DFT results

Within PBEsol, Al$_{3}$IrNiRh [P3m1] is found to have a volume per atom of 13 Å³ per atom.

CdTeMoO6 [P-421m] was studied in r2SCAN+rVV10, where its lowest optical phonon frequency at Γ (imaginary shown as negative) equals 46.04 cm⁻¹.

Within MACE-MPA-0 (machine-learned potential), CGa$_{2}$S [R3m] is found to have a G$_{VRH}$ of 41.41 GPa, a Hill Young's modulus E$_{H}$ of 104.9 GPa, an elastic stiffness constant C$_{11}$ of 160.2 GPa, an elastic stiffness constant C$_{12}$ of 58.19 GPa, an elastic stiffness constant C$_{13}$ of 26.07 GPa and an elastic stiffness constant C$_{33}$ of 138.8 GPa.

Within PBEsol, CoS$_{3}$Sb [P4mm] (pressure: 7.5 GPa) is found to have a volume per atom of 17 Å³ per atom.